PBE0-D3(BJ) gives gaseous Cu(hfac)(PEt3) (hfac: hexafluoroacetylacetonato) a shortest Cu-O distance, centre to ligand of 1.966 Å, a d_max(Cu-O), center to ligand of 2.006 Å, a Cu-L bond length (L bound through P) of 2.136 Å, an intrinsic atomic orbital charge on the central Cu of 0.60 e and a Q_Bader of the central Cu of 0.53 e.